{"formula": "amorphous Sb40Se36S24", "xc": "r2SCAN meta-GGA", "remark": "a learned potential made the glass", "static k value": 28.528}
{"formula": "a-SiB3C16 (density 2.995 g/cm³)", "xc": "r²SCAN+rVV10", "remark": "a learned potential made the glass", "isochoric specific heat capacity from harmonic phonons at 100 K [J g⁻¹ K⁻¹]": 0.0853, "isochoric specific heat capacity from harmonic phonons at 150 K [J g⁻¹ K⁻¹]": 0.218, "isochoric specific heat capacity from harmonic phonons at 200 K [J g⁻¹ K⁻¹]": 0.384, "isochoric specific heat capacity from harmonic phonons at 250 K [J g⁻¹ K⁻¹]": 0.562, "isochoric specific heat capacity from harmonic phonons at room temperature [J g⁻¹ K⁻¹]": 0.735, "isochoric specific heat capacity from harmonic phonons at 400 K [J g⁻¹ K⁻¹]": 1.03}
{"formula": "a-Al33.9Si5.1O61", "xc": "r²SCAN+rVV10", "remark": "a learned potential made the glass", "isochoric specific heat capacity from harmonic phonons at 100 K [J g⁻¹ K⁻¹]": 0.222, "isochoric specific heat capacity from harmonic phonons at 150 K [J g⁻¹ K⁻¹]": 0.393, "isochoric specific heat capacity from harmonic phonons at 200 K [J g⁻¹ K⁻¹]": 0.547, "isochoric specific heat capacity from harmonic phonons at 250 K [J g⁻¹ K⁻¹]": 0.674, "isochoric specific heat capacity from harmonic phonons at room temperature [J g⁻¹ K⁻¹]": 0.777, "isochoric specific heat capacity from harmonic phonons at 400 K [J g⁻¹ K⁻¹]": 0.920}
{"formula": "amorphous gallium-tellurium-selenium (17 at.% Ga, 28 at.% Te and 55 at.% Se)", "xc": "r²SCAN+rVV10", "remark": "a learned potential made the glass; this method failed its lab check; its conductivities tend to be low", "thermal conductivity (Allen-Feldman, 100 K) [W/(m K)]": 0.133, "thermal conductivity (Allen-Feldman, 150 K) [W/(m K)]": 0.140, "thermal conductivity (Allen-Feldman, 200 K) [W/(m K)]": 0.142, "thermal conductivity (Allen-Feldman, 250 K) [W/(m K)]": 0.144, "thermal conductivity (Allen-Feldman, 400 K) [W/(m K)]": 0.145, "thermal conductivity (Allen-Feldman, 500 K) [W/(m K)]": 0.146}